First-principles data

| Formula | Case | Method | Remark | Result |
|---|---|---|---|---|
| CH3NHCH2CH2N(CH3)CH3 on Si-terminated CoSi2(111) | - | r2SCAN+rVV10//rev-vdW-DF2 | the same calculation in rev-vdW-DF2 missed its lab check | adsorption energy (negative if bound) -2.05 eV; formation energy (against CH4(g), NH3(g) and H2(g)) 3.56 eV |
| TiCl4 bound to hydroxylated α-Al2O3(0001), areal density of bridging OH 15.3/nm² | intact molecule, surface coverage 0.73 nm^-2 | RPA@PBEsol//r2SCAN+rVV10 | not checked against measurements | adsorption energy (negative if bound) -0.87 eV |
| bis(hexafluoroacetylacetonato)palladium adsorbed on α-cristobalite SiO2(101) with 4.9 single silanols per nm² | intact molecule, surface coverage 0.61 nm^-2 | r2SCAN+rVV10 | this method missed its lab check | adsorption energy (negative if bound) -1.27 eV |
| CH3CH2CH2CH3 on Ru(10-11) | - | r2SCAN+rVV10//rev-vdW-DF2 | the same calculation in rev-vdW-DF2 missed its lab check | adsorption energy (negative if bound) -0.78 eV; formation energy (against CH4(g) and H2(g)) 1.43 eV |
| CH3CH2CH3 adsorbed on Mo(111) | - | RPBE//rev-vdW-DF2 | the same calculation in rev-vdW-DF2 missed its lab check | adsorption energy (negative if bound) 0.16 eV; formation energy (against CH4(g) and H2(g)) 1.76 eV |
| atomic O adsorbed on a free monolayer of h-BN | 0.74/nm² coverage | ωB97M-V//r2SCAN+rVV10 | not checked against measurements | adsorption energy (negative if bound) -1.51 eV; adsorption energy (against half a free O2 molecule) 1.16 eV |
| MeOH adsorbed on bare amorphous InGaZnO4 | intact molecule, surface coverage 0.86 nm^-2 | rev-vdW-DF2//r2SCAN+rVV10 | not checked against measurements; one small patch, and a learned potential made the glass | adsorption energy (negative if bound) -1.40 eV |
| pyrrole adsorbed on Si0.5Ge0.5(100)-(2×1), with one H on each dimer atom | intact molecule, surface coverage 0.82 nm^-2 | ωB97M-V//r2SCAN+rVV10 | not checked against measurements; one random arrangement of the alloy | adsorption energy (negative if bound) -0.37 eV |
| HfBr4 on the 2×1 reconstructed Si(100) surface terminated by one Cl per dimer atom | intact molecule, surface coverage 0.85 nm^-2 | HSE06-D3//r2SCAN+rVV10 | not checked against measurements; at best metastable, as a reacted form is lower in r2SCAN+rVV10 | adsorption energy (negative if bound) -0.53 eV |
| MoO2Cl2 on an aminated monoclinic HfO2(001) slab with 3.8 bridging NH2 and 3.8 bridging OH per nm² | intact molecule, surface coverage 0.95 nm^-2 | RPA+rSE@PBEsol//r2SCAN+rVV10 | not checked against measurements; the surface is metastable, as it has a lower form | adsorption energy (negative if bound) -2.05 eV |
| O3 on Rh(211) | - | optB88-vdW//rev-vdW-DF2 | the same calculation in rev-vdW-DF2 missed its lab check; some starts fell apart, so it may be short-lived | adsorption energy (negative if bound) -3.12 eV; formation energy (against H2O(g) and H2(g)) 5.39 eV |
| AsH3 adsorbed on W(110), with half a layer of O in threefold hollows (2×1) | coverage 0.88 per nm², intact | RPBE | not checked against measurements; at best metastable, as a reacted form is lower in r2SCAN+rVV10 | adsorption energy (negative if bound) -0.22 eV |
| Si3H8 adsorbed on Si-terminated PtSi(011) (axes b < a < c) | - | optB88-vdW//rev-vdW-DF2 | the same calculation in rev-vdW-DF2 missed its lab check | adsorption energy (negative if bound) -0.59 eV; formation energy (against SiH4(g) and H2(g)) -0.40 eV |
| In(acac)3 adsorbed on bare β-Ga2O3(010) | intact molecule, surface coverage 0.49 nm^-2 | r2SCAN+rVV10 | not checked against measurements; partly dissociated, with a bond stretched by over 18%; the surface is metastable, as it has a lower form | adsorption energy (negative if bound) -5.68 eV |
| H2O adsorbed on the Al/Ni termination of NiAl(110) | - | optB88-vdW//rev-vdW-DF2 | the same calculation in rev-vdW-DF2 missed its lab check | adsorption energy (negative if bound) -0.56 eV |
| HN(CH3)2 adsorbed on the silicon-terminated (021) face of the C49 polymorph of TiSi2 (a axis shortest, b axis longest) | - | rev-vdW-DF2 | this method missed its lab check | adsorption energy (negative if bound) -1.13 eV; formation energy (against CH4(g), NH3(g) and H2(g)) 0.76 eV |